{"compound": "CrWCu₈", "space_group": "P2/m", "method": "r2SCAN", "mean separation ⟨d⟩ between tungsten and its 12 closest neighbors [Å]": 2.620, "mean separation ⟨d⟩ between chromium and its 12 closest neighbors [Å]": 2.609}
{"compound": "MoWAu₁₀", "space_group": "C2/m", "method": "r2SCAN", "mean separation ⟨d⟩ between tungsten and its 12 closest neighbors [Å]": 2.889, "mean separation ⟨d⟩ between molybdenum and its 12 closest neighbors [Å]": 2.912}